Calculated properties

Compound & Space group & Case & Theory & Remark & Result \\
\hline
Cd-substituted InAlP2 (P-4m2, 3.12% of In atoms replaced, dopant density 3.4×10²⁰ cm⁻³) & - & ordered alloy, neutral dopants in a periodic supercell, undoped r2SCAN lattice parameters, without SOC & TASK on r²SCAN geometries & the same calculation in HSE06 missed its lab check; the band edge that is followed isn't the host's outermost in this method & computed change in E_g on adding as many holes to the undoped host in jellium 0.016 eV \\
(111)-oriented CaTiO3/CaHfO3 perovskite superlattice & - & alternating 1 and 1 cation layers, stress-free, space group P21/c & DFT-LDA & not checked against measurements & computed bandgap energy 3.0 eV \\
the gas-phase protolysis Ta(CH3O)2Cl3 + CH3OH → Ta(CH3O)3Cl2 + HCl & - & - & r²SCAN-D4//ωB97X-D3(BJ) & the same calculation in ωB97M-V missed its lab check on activation energies; the saddle lies below the separated products & 298 K activation enthalpy for the singlet channel measured from the separated-reactant asymptote -14.4 kJ mol⁻¹ \\
reaction Ir(C2H4)2(acac)* → Ir(C2H4)(acac)* + C2H4* on Ir(111) precovered with 6.2 CH3 per nm² & - & 1.61 nm² cell, acac: acetylacetonate & rev-vdW-DF2 & this method missed its lab check on clean surfaces' barriers; a lower path may have been missed; no saddle was found on the path & ΔE_max of the proposed path vs. adsorbed reactant 1.61 eV; peak energy of the proposed reaction pathway with respect to the gaseous reactant 0.89 eV \\
OH⁻-mediated W–O bond scission in the WO3 model cluster WO2(OH)-OWO2OH in water & - & reactants plus 2 explicit H2O, etchant conc. 1 M, hydrolysis route & r²SCAN-D4/SMD//B3LYP-D4 & this method missed its lab check; rough, as its top isn't a saddle; the metal has fewer neighbors than in many solids, so may react far more easily than its film; the metal may hold too few waters; ωB97M-V's barriers on metals are below measured ones; forms with a further bridge, which can be much lower, were left out & Gibbs free energy barrier at 25 °C (largest rise from the reactants or any preceding minimum) 26.3 kJ mol⁻¹; log10 of the reaction rate per bond in 1/s from the Eyring equation at 25 °C with 1 M etchant 8.2 \\
wurtzite BeO & P63mc & Ag on Be's site & r²SCAN with HSE06 band edges & a further charge may be stable; the carriers may be the host's own; a charge may not be stable; this method missed its lab check & highest stable defect charge state 2 e \\
clean W(110) & - & surface W atom (bonded to 10 W, and to 3 C and N of the adsorbate; level with the adsorbate-free surface's top heavy atom) beside intact adsorbed benzotriazole, surface coverage 0.88 nm⁻² & r²SCAN+rVV10 & - & shortest W–W bond length 2.65 angstrom; maximum bond distance r_max(W–W) 3.27 angstrom; shortest W–C_ads bond distance 2.20 angstrom; distance from W to its farthest bonded C neighbour in the adsorbate 2.52 angstrom; d(W–N_ads) 2.28 angstrom \\
the reaction 13/3 Al(CH3CH(CH2)CH3)3(g) + [RuCl2(CO)3]2(g) → Ru2Al3(s) + 4/3 AlCl3(g) + 13 CH3C(CH2)CH3(g) + 6 CO(g) + 13/2 H2(g) & - & - & RPBE//rev-vdW-DF2 & this method missed its lab check, putting depositions too far uphill & ZPE-uncorrected reaction energy (electronic energies only) 4.02 eV; reaction free energy ΔG(T = 200 °C, p_i = 1 bar for each gas) -13.30 eV; reaction free energy ΔG(T = 300 °C, p_i = 1 bar for each gas) -16.43 eV; reaction free energy ΔG(T = 400 °C, p_i = 1 bar for each gas) -19.54 eV \\
4H-SiC & - & Mg-for-Si substitution complexed with a B-for-C substitution, 4H polytype, charge 0, spin 1/2, on the hexagonal site of Si and the quasi-cubic site of C, about C1 symmetry, nucleus: Si with 4 C at 1.86 to 1.89 Å, 1.86 Å from the atom with the most spin, the higher in isotropic coupling's size of 2 such & HSE & this charge is never the stable one & net unpaired spin inside the atomic Voronoi polyhedron 0.004 electrons; s-orbital spin population in the atom's PAW sphere -0.003 electrons; p contribution to the site's PAW-sphere spin magnetisation -0.005 electrons; d-orbital spin population in the atom's PAW sphere 0.010 electrons \\
fluorinated (-111)-oriented surface of monoclinic-phase HfO2 with fluorine at 18.3 atoms per square nanometre & - & one impact of a neutral 25 eV Ne atom, perpendicular incidence, target point 0.1 Å from the highest Hf, line 0.54 Å from F lying 1.8 Å above the top and 0.10 Å from Hf lying at the top, substrate at 0 K, depth zero at the host's highest atom and negative above it & r²SCAN molecular dynamics & one trajectory, not a mean & total kinetic energy of the slab atoms after 184 fs 7.99 eV \\
amorphous In-Ga oxide (In:Ga = 2:1) & - & O atom (bonded to 3 In; to 2 In and 1 Ga without the defect; 3.33 Å from the defect) at an O vacancy holding two H (charge 0; as two H on metals; the missing O was bonded to 2 In and 2 Ga; nearest metals In at 1.9 Å, Ga at 2.1 Å, In at 2.1 Å, Ga at 2.9 Å and Ga at 3.4 Å) & r²SCAN & not checked against measurements; a learned potential made the glass; includes a lasting rearrangement of the glass; with the core hole its sign may differ & initial-state O 1s core-level binding energy shift relative to the O average in the defect-free film -0.32 eV; O 1s binding energy shift without final-state effects, relative to the same atom in the absence of the defect 0.22 eV \\
Hf0.5Zr0.5O2:Sn (Pca2₁, Sn on 6.25% of cation sites) & - & (111) film, +2% biaxial strain, one Hf15Zr15Sn2O64 SQS & r²SCAN+rVV10 & - & effective coordination number of tin 6.0; average bond length l_av of Sn 2.093 angstrom; effective coordination number of hafnium 6.6; average bond length l_av of Hf 2.137 angstrom; effective coordination number of zirconium 6.6; average bond length l_av of Zr 2.152 angstrom \\
Cu deposited on Cu(111) by thermal ALD, [Cu(iPr-amd)]2 dose followed by H2O2 dose & - & doses: 10 Pa for 2 s then 100 Pa for 10 s, with 5 s purges, iPr-amd: N,N'-diisopropylacetamidinate & a mean-field microkinetic model on rev-vdW-DF2 (worse than guessing on published processes) & this model missed its lab check; the precursor already loosens a ligand as it lands; the model has no sink for the precursor's carbon, so any that stays limits growth; saturation is unsure, as dense layers rebuild the surface; unlimited, CVD-like growth from an endless supply of gas, with solid C favoured & net Cu gain per ALD cycle at a substrate temperature of 300 °C 2800 atoms/nm²; net Cu gain per ALD cycle at a substrate temperature of 400 °C 15000 atoms/nm² \\
wurtzite AlN & P63mc & Hf on Al's site next to Si on Al's site, charge -1, spin 1/2, about Cs symmetry, nucleus: Al with 4 N at 1.88 to 1.90 Å, 5.5 Å from the atom with the most spin, mean of 2 alike & HSE & the isotropic part lacks core polarization & ²⁷Al Fermi contact coupling A_iso 6.58 MHz; b(²⁷Al) = (A_∥ − A_iso)/2 0.43 MHz \\
non-crystalline In-Zn oxide of metal composition In:Zn = 5:1 & - & O atom (neighbours In at 2.04 Å (which has 3 O), In at 2.07 Å (6 O), In at 2.17 Å (6 O); 4.67 Å from the defect) at an O vacancy holding one H (charge 0; as H on metal; the missing O was bonded to 4 In; nearest metals In at 1.8 Å, In at 2.4 Å, In at 2.7 Å, In at 2.7 Å and Zn at 3.4 Å) & HSE06 on r²SCAN geometries & a learned potential made the glass; it may ionize in a larger cell; this form is never the stable one in HSE06 & s-orbital spin population in the atom's PAW sphere 0.004 electrons; p spin population ρ_p inside the atom's PAW sphere 0.062 electrons \\
H-covered diamond(111) & - & neutral P atom on C's site, 0.88 nm² supercell & RPBE//r²SCAN+rVV10 & r2SCAN+rVV10 missed its lab check; a carrier lies partly on the slab's underside; a state is metallic, and so sensitive to the k-mesh & segregation energy from the eighth atomic layer to the top atomic layer (negative if favourable) -1.88 eV; segregation energy from the eighth atomic layer to the second atomic layer (negative if favourable) -0.91 eV; segregation energy from the eighth atomic layer to the third atomic layer (negative if favourable) -0.29 eV; segregation energy from the eighth atomic layer to the fourth atomic layer (negative if favourable) -0.12 eV; segregation energy from the eighth atomic layer to the top atomic layer, with that site's H gone to the gas as ½ H2 (negative if favourable) -3.91 eV \\
Ru(0001) with one hcp-bound O atom per four top-layer Ru atoms (2×2 periodicity) & - & surface Ru atom (bonded to H and 9 Ru, and to Si of the adsorbate; 1.2 Å below the adsorbate-free surface's top heavy atom) beside intact adsorbed SiH2(NMe2)2, surface coverage 0.99 nm⁻² & r²SCAN ΔSCF on r²SCAN+rVV10 geometries & its lab check passed, but had no case like this; at best metastable, as a reacted form is lower; a bond of the surface opens & Ru 3d5/2 BE (vs. E_F, one-point calibration to experiment) 279.88 eV; ruthenium 3d5/2 core-electron binding energy shift (ΔCEBE) from the same level in the substrate -0.12 eV; initial-state contribution to the substrate-referenced ruthenium 3d5/2 binding-energy shift -0.21 eV; final-state component of the Ru 3d5/2 CLS (referenced to the substrate line) 0.09 eV \\
pristine (10-10) face of GaN & - & ordered monolayer of C6H6O (R-OH → RO* + H*, R = phenyl, H* on a surface anion), grafting density 3.04 molecules/nm², 1 per simulation cell & rev-vdW-DF2 & - & average number of bonds anchoring the adsorbate to the surface 1 per molecule; distance from the adsorbed molecule's O to the surface Ga it is bonded to 1.90 angstrom \\
non-crystalline In–Ga–Zn oxide with [In]:[Ga]:[Zn] = 4:2:3 & - & O atom (bonded to 2 In and 1 Ga; 2.80 Å from the defect) at an O vacancy (charge +2; the missing O was bonded to 4 In; nearest metals In at 2.3 Å, In at 2.5 Å, In at 2.6 Å, Zn at 3.2 Å and In at 3.4 Å) & r²SCAN & not checked against measurements; a learned potential made the glass; without the cell's charged background, about 0.2 eV higher per unit of positive charge; with the core hole its sign may differ & initial-state O 1s core-level binding energy shift relative to the O average in the defect-free film 0.32 eV; O 1s binding energy shift without final-state effects, relative to the same atom in the absence of the defect 0.20 eV \\
a Ga vacancy near the interface of Si3N4 on the polar faces of Al0.25Ga0.75N & - & 3.2 Å into the Al0.25Ga0.75N from interface 1, the metal face, (0001), of Al0.25Ga0.75N against Si3N4, at a site bonded to 4 N & HISS & one site in one model; the defect moves or rebonds away from this site; includes a wider rearrangement of the stack; the same calculation in HSE06 missed its lab check & spacing of the (q/q−1) and (q+1/q) charge transition levels, U_eff = ε(q/q−1) − ε(q+1/q), at q = +3 0.99 eV \\
N vacancy with added S near the interface of Si3N4 on the polar faces of GaN & - & depth 1.2 Å in a-Si3N4 from interface 1 with the Ga face (0001) of GaN & HISS & one site in one model; shallow levels aren't counted & charge state with the lowest formation energy at every Fermi level in the GaN gap 1 e \\
the gas-phase ion-pair formation e⁻ + W(CO)5(SMe2) → W(CO)4(SMe2)⁻ + CO⁺ + e⁻ & - & - & B2GP-PLYP-D3(BJ)//ωB97X-D3(BJ) & not checked against measurements & thermochemical onset at 0 K 14.52 eV \\
cubic BN & - & antisite B on the N sublattice, total spin moment of 2 μB in the 0 charge state and 1 μB in the -1 charge state & HSE & the spin is unsure; such energies were too low in their lab check & vertical emission energy for radiative capture of an electron by the defect in charge state 0 2.46 eV; vertical excitation energy from the defect level to the CBM, initial charge state -1 3.98 eV; vertical emission energy for radiative hole capture at charge state -1 1.81 eV; vertical photoionization energy for hole emission from charge state 0 3.33 eV \\
TS of the ligand exchange RuOF4(g) + Al(CH3)2Cl(g) → RuOClF3(g) + Al(CH3)2F(g) & - & reaction step 2 of 2 on the singlet potential energy surface & ωB97X-D3(BJ) & - & r_Ru–F (bond cleaved in the reaction) 2.15 angstrom; Mayer bond order (MBO) of the Ru–F bond cleaved during the reaction 0.36; r_Al–Cl (bond cleaved in the reaction) 2.87 angstrom; Mayer bond order (MBO) of the Al–Cl bond cleaved during the reaction 0.17; distance between the Ru and Cl atoms that become bonded in the reaction 2.29 angstrom; Mayer bond order of the Ru–Cl bond formed in the reaction 0.97 \\